Compound	Symmetry	System	Functional	Remark	Result
addition of H2O to [GeF2(OH)3]⁻ with loss of H⁺ to form [GeF2(OH)4]²⁻ in aqueous media	-	-	r2SCAN-D4/SMD//B3LYP-D4 with no outer waters and a literature proton hydration energy	the same calculation in ωB97M-V/SMD missed its lab check; the method's mean absolute error on like measurements is 4.0 log units	negative base-10 logarithm of the acid dissociation constant at 25 °C 17.7
C2H6 on fluorinated monoclinic HfO2(-111) with 18.3 F/nm²	-	coverage 0.76 per nm², intact	HSE06-D3//r2SCAN+rVV10	not checked against measurements; the surface is metastable, as it has a lower form	E_ads (negative for stable adsorption) -0.28 eV
O_ad on CoSi2(111) (Si termination)	-	2.0 O atoms/nm², most stable site	rev-vdW-DF2	-	z(O) − z(top atoms of clean surface) 1.13 angstrom; O–Si nearest-neighbour distance 1.63 angstrom; O–Co nearest-neighbour distance 1.96 angstrom; Bader charge on O -1.29 e
[In(C7H6N2)(OH)(H2O)4]2+ (solvent: water)	-	octahedral, singlet, ligand bound by 1 ring N, protonated at ring N; ligand, in any protonation state: benzimidazole	ωB97M-V/SMD//B3LYP-D4 with no outer waters	-	IAO charge on In 1.62 e; intrinsic atomic orbital charge on the benzimidazole ligand 0.32 e; q_IAO(OH ligand) -0.61 e; average net charge per water ligand from IAO population analysis 0.17 e; maximum hydrogen IAO charge 0.440 e
cubic aluminum	Fm-3m, #225	one fluorine atom captured by a single vacancy, vacancies in equilibrium, under 1 bar each of HF and H2, if no compound forms	DFT (r2SCAN)	not checked against measurements	common logarithm of the equilibrium F-to-host atom ratio in solid solution at 100 °C -7.7; common logarithm of the equilibrium F-to-host atom ratio in solid solution at 400 °C -5.8; common logarithm of the equilibrium F-to-host atom ratio in solid solution at 800 °C -4.8
anatase TiO2 with 2 Ga for Ti and 2 Ta for Ti in 8 formula units	-	lowest arrangement found, stress-free, space group C2/m	r2SCAN+rVV10	not checked against measurements	mean Ti–X distance (X = bonded atom) 1.948 angstrom; shortest bond distance involving titanium 1.883 angstrom; ECoN(Ti) 5.9; largest titanium shift from the ideal position 0.07 angstrom; mean Ga–X distance (X = bonded atom) 1.971 angstrom; shortest bond distance involving gallium 1.931 angstrom
InGaZnO4 in the amorphous state	-	H atom (neighbours Zn at 1.76 Å (which has 4 O); nearest O at 2.40 and 2.43 Å) with the most spin in its sphere at interstitial H (charge 0; as H on metal; nearest metals Zn at 1.8 Å, Zn at 2.4 Å, Ga at 2.4 Å, In at 2.5 Å and In at 2.9 Å)	LAK on r2SCAN geometries	a learned potential made the glass; this form is never the stable one in HSE06	¹H isotropic hyperfine coupling constant 911 MHz; weakest principal hyperfine coupling to the hydrogen-1 nucleus 909 MHz; principal value of A(¹H) with the second-largest magnitude 912 MHz; largest-magnitude eigenvalue of the ¹H hyperfine matrix 912 MHz
gaseous RhCl	-	name: rhodium monochloride	PBE0-D3(BJ)//ωB97X-D3(BJ)	not checked against measurements	IP_vert 9.00 eV; adiabatic ionisation potential (AIP) 8.91 eV; E(neutral) − E(anion) with both at the neutral equilibrium geometry 1.43 eV; EA (adiabatic) 1.50 eV; negative-ion vertical detachment energy 1.52 eV